DFT results

* hexagonal CsInO$_{2}$ (cesium indium oxide) (space group P6$_{3}$/mmc, No. 194), neutral O vacancy defect, 32-atom cell: DFT-PBEsol mean outward displacement of first-shell atoms from the defect site -0.004 Å, greatest distance moved by any host atom 0.046 Å
* rhombohedral AlBNP (space group R3m, No. 160), neutral Al-on-P antisite, 28-atom cell: PBE+D3(BJ) mean outward displacement of first-shell atoms from the defect site 0.139 Å, greatest distance moved by any host atom 0.154 Å